Simulation summary

crystal	symmetry	case	functional	VBM depth below vacuum [eV]
BaSn3S4	P2_1/m	(100) surface plane	r²SCAN+rVV10	5.14
Cs2TeS4	C2/m	(110) surface	r²SCAN+rVV10	3.56
Rb2Ti4O9	C2/m	(100) surface plane	r²SCAN+U	3.93
hillite Ca2Zn(PO4)2·2H2O	-	(001) surface plane	r²SCAN+rVV10	6.97
Sr2SeCl2	P-3m1	(0001) surface plane	DFT (r2SCAN)	6.46
SrMg3GeN4	Cm	(010) surface plane	DFT (r2SCAN)	3.85
H-LaBO3	-	(11-1) surface plane	DFT (r2SCAN)	6.07
Bi2SnSe4	R-3m	(0001) surface	DFT (r2SCAN)	5.85
Li2CaGeO4	I-42m	(001) surface	DFT (r2SCAN)	5.33
BaSiSe3	C2/m	(001) surface	r²SCAN+rVV10	5.15
anti-K2NiF4-type Ba4Sb2O	-	(001) surface plane	r²SCAN+rVV10	3.09
ScGaO3	P6_3cm	(11-20) surface plane	DFT (r2SCAN)	6.68